First-principles data

Calculations on CoIrSb2O8 in P-1 with r2SCAN meta-GGA yield a V/N of 11.2 Å³/atom. Calculations on Os substituting for Fe in FePS in P21/c (1 in 12) with r2SCAN meta-GGA yield an a-axis length of 5.524 Å, a lattice constant b of 5.519 Å, a lattice parameter c of 5.574 Å, an avg. dopant–NN distance (6 neighbors) of 2.318 Å and a ΔV/V (per-atom volumes) of 1.544 %. Calculations on the point defect Cd_Ge in Fe2CoGe in #216 (1 in 8) with PET-OMat-S (machine-learned potential) yield a substitutional energy of 2.02 eV. Calculations on Pt6CuSb in P4/mmm with r2SCAN meta-GGA yield an average DOS within approximately ±0.4 eV of the Fermi level of 0.704 states/eV per atom. Calculations on Cu2CdGeSe2Te2 in #1 with PET-MAD-S 1.6+D3(BJ) (machine-learned potential) yield a V/N of 25.3 Å³/atom. With HSEsol, we obtain for the (010) surface of ScAgTe2O8 in Cmmm (10.7 Å film) an EA of 5.67 eV. Calculations on Y4ScS4 in #87 with PET-MAD-S 1.6 (machine-learned potential) yield a V/N of 22.4 Å³/atom. With HSE06 hybrid DFT, we obtain for a neutral Mo-on-W antisite (site 2 of 3) in TaW5Mo6 in Immm (24-atom cell, from the pure elements) (remark: doubtful: it includes the strain energy of another functional's geometry) a defect formation energy of 0.04 eV. With optB88-vdW, we obtain for the point defect Vac_S⁰ (next to 1 Bi and 2 Sb) in a sheet of Bi2Sb2S3Te3 (20-atom cell) an EA of 4.52 eV. With HSE06 hybrid DFT, we obtain for the (001) face of RbTlAu2I4 in #23 (8.7 Å film) a theoretical minimum vertical band gap of 3.877 eV. With GGA-PBEsol, we obtain for the point defect Vac_Te⁰ (site 2 of 4) in a sheet of ReTe2 (36-atom cell) a theoretical largest Eg near the Fermi energy of 0.421 eV and a theoretical occupied-unoccupied gap of 0.421 eV. With GGA-PBEsol, we obtain for Sc5AgSe8 in #216 an average electron effective mass of 0.58 m_0. Calculations on the point defect Ta_Nb in Nb6MoRu in #200 (1 in 24) with r2SCAN+SOC yield an average DOS within approximately ±0.4 eV of the Fermi level of 0.940 states/eV per atom. With AM05, we obtain for MgAg2TiS4 in #82 a theoretical band gap of 1.24 eV. Calculations on the point defect Vac_Se⁰ (next to 2 Pt and 1 Te) in a sheet of PtTeSe4 (36-atom cell, from the pure elements) with HSE06 hybrid DFT yield a defect formation energy of 1.27 eV. Calculations on Nb3TiC2Ge2 in #156 with r2SCAN+SOC (remark: doubtful: it includes the strain energy of another functional's geometry) yield a heat of formation of -0.69 eV atom⁻¹. Calculations on the point defect Cu_Mg (next to 4 Ir, 4 Mg and 3 Si) in Mg3Ir2ZnSi2 in #156 (1 in 12) with r2SCAN meta-GGA yield an average DOS within approximately ±0.4 eV of the Fermi level of 0.289 states/eV per atom. Calculations on the point defect Co_i⁰ in K2AgCoH6 in #164 (30-atom cell) with DD-RSH-CAM yield a theoretical largest Eg near the Fermi energy of 2.133 eV, a theoretical occupied-unoccupied gap of 2.133 eV, a M_tot per cell of 3 μ_B and a maximum site-projected spin moment of 1.508 μ_B. Calculations on CsRbH2Cl4 in #97 with PET-MAD-S 1.6 (machine-learned potential) yield a Voigt–Reuss–Hill shear modulus of 6.40 GPa, an E_Hill of 16.68 GPa, a stiffness matrix element C11 of 22.46 GPa, a stiffness matrix element C12 of 11.59 GPa, a stiffness matrix element C13 of 10.28 GPa and a stiffness matrix element C33 of 18.36 GPa. With GGA-PBEsol, we obtain for Br substituting for I in AgCu2I4 in I-4 (1 in 20) an average DOS within approximately ±0.4 eV of the Fermi level of 0.697 states/eV per atom. With GGA-PBEsol, we obtain for Cs2KHSe2O8 in C2/m a bulk modulus B of 19 GPa. With WC, we obtain for Zr2TaGe2 in #127 (remark: doubtful: it includes the strain energy of another functional's geometry) a heat of formation of -0.79 eV atom⁻¹. With r2SCAN meta-GGA, we obtain for BaHfSe3 in P-1 a heat of formation of -1.90 eV atom⁻¹. With PET-OMat-S (machine-learned potential), we obtain for BaMnAlIn2 in #123 a bulk modulus B of 48 GPa.